Calculated properties

PBEsol on r²SCAN+rVV10 geometries run on a free-standing (-101) film of 8 cation layers cut from monoclinic (P21/c) ZrO2, 2×1 cell, bare (remark: not checked against measurements) finished: surface energy (mean of both faces) = 1.34 J/m2, energy relative to the bulk monoclinic (P21/c) phase = 370.2 meV per cation, magnitude of the difference between its faces' vacuum levels = 0.00 eV
one-shot HSE06 on r²SCAN+rVV10 orbitals and geometries run on unsupported 5-cation-layer HfO₂ (001) slab cleaved from the centrosymmetric orthorhombic Pbcn phase, indexed on a 4.9 × 5.7 × 5.2 Å cell, bare (remark: not checked against measurements) finished: surface energy (mean of both faces) = 1.66 J/m2, energy relative to the bulk monoclinic (P21/c) phase = 644.9 meV per cation, energy of the crystal that it was cut from relative to the bulk monoclinic (P21/c) phase = 65.4 meV per cation
PBEsol on r²SCAN+rVV10 geometries run on slab model of the monoclinic Hf₀.₅Zr₀.₅O₂ (001) surface (P21/c, free-standing, 6 cation layers), Hf and Zr in alternate planes, with 2 × (O added as a peroxide) on each face per 27 Å² cell (remark: not checked against measurements) finished: surface energy (mean of both faces, relative to the crystal and free O2 at 0 K) = 1.81 J/m2, energy relative to the bulk monoclinic (P21/c) phase and free O2 at 0 K = 502.3 meV per cation, energy of the crystal that it was cut from relative to the bulk monoclinic (P21/c) phase = 0.1 meV per cation, energy change from the bare film (per O added as a peroxide, taking up O2, negative if favorable) = 0.162 eV, magnitude of the difference between its faces' vacuum levels = 0.03 eV